When the (0 0 1) face of InPdBa (space group C2/m, No. 12) (22.8-Å-thick slab) is calculated with HISS, the WF is 2.3 eV. When the (100) surface of Ca4Pd2N (space group I4/mmm) (7.0 Å film) is calculated with rev-vdW-DF2, the WF is 3.0 eV. We ran optB88-vdW on the (11-20) face of theta-tantalum(III) nitride (space group P-6m2, No. 187) (7.3-Å-thick slab) and found that its WF is 4.7 eV. Experimentally, TaN (phase not stated) has a work function of 4.3 eV (film, approximate, gate metal). We ran HSE on the (101) surface of Hf2PdH2 (space group I4/mmm) (6.1 Å film) and found that its WF is 3.4 eV.